Within transition-state theory on ωB97M-V//r²SCAN+rVV10, (1,3-cyclohexadiene)(p-cymene)ruthenium adsorbed on methylated amorphous SiO₂ as a model for SiOCH, with 2.8 Si–CH₃ nm⁻² and 1.4 OH nm⁻² (1.45 nm² supercell) (remark: not checked against measurements; one patch of a glass that a learned potential made; the slab may have a lower form) is found to have a Arrhenius activation energy of molecular desorption (250 °C) of 0.96 eV, a log10 of the rate constant of molecular desorption in s⁻¹ (150 °C) of 7.6, a log10 of the rate constant of molecular desorption in s⁻¹ (250 °C) of 9.8, a log10 of the rate constant of molecular desorption in s⁻¹ (350 °C) of 11.3 and a log10 of the rate constant of molecular desorption in s⁻¹ (450 °C) of 12.3. Within transition-state theory on r²SCAN+rVV10, bis(ethylcyclopentadienyl)ruthenium adsorbed on a full inhibitor layer of diethyl sulfide (bound by Et2S → C2H5S* + C2H5*; 2.5 per nm²), less one molecule per cell, on bare Ru(0001) slab (1.57 nm² supercell) (remark: not checked against measurements; the inhibitors move aside, over an unknown barrier; with estimated vibrations) is found to have a Arrhenius activation energy of molecular desorption (250 °C) of 1.27 eV, a log10 of the prefactor of molecular desorption in s⁻¹ (250 °C) of 18.5, a log10 of the rate constant of molecular desorption in s⁻¹ (150 °C) of 3.4, a log10 of the rate constant of molecular desorption in s⁻¹ (250 °C) of 6.3 and a log10 of the rate constant of molecular desorption in s⁻¹ (350 °C) of 8.2. Within transition-state theory on rev-vdW-DF2//r²SCAN+rVV10, bis(tert-butylimido)bis(dimethylamido)molybdenum adsorbed on a-Si₃N₄ with 4.3 NH₂/nm² and 4.3 NH/nm² (2.33 nm² supercell) (remark: not checked against measurements; one patch of a glass that a learned potential made; the slab has a lower form) is found to have a Arrhenius activation energy of molecular desorption (250 °C) of 0.82 eV, a log10 of the rate constant of molecular desorption in s⁻¹ (150 °C) of 9.2, a log10 of the rate constant of molecular desorption in s⁻¹ (250 °C) of 11.1 and a log10 of the rate constant of molecular desorption in s⁻¹ (350 °C) of 12.3. MoCl5 adsorbed on a full inhibitor layer of 1,3-dimethylimidazol-2-ylidene (bound by IMe → C5H7N2* + ½ H2; 3.4 per nm²), less one molecule per cell, on bare W(110) slab (1.48 nm² supercell) was studied in transition-state theory on rev-vdW-DF2//r²SCAN+rVV10 (remark: not checked against measurements; with estimated vibrations), where its Arrhenius activation energy of molecular desorption (400 °C) equals 3.67 eV, its log10 of the rate constant of molecular desorption in s⁻¹ (250 °C) equals -16.7, its log10 of the rate constant of molecular desorption in s⁻¹ (400 °C) equals -8.8 and its log10 of the rate constant of molecular desorption in s⁻¹ (550 °C) equals -3.8.